DFT results

1. Cs-Ir-Ga compound CsIr₄Ga₄ in P4/mmm: PBEsol heat of formation -0.16 eV atom⁻¹
2. Ta7Hg2C6 in P-3m1, no spin: r2SCAN average volume per atom 13.0 Å³/atom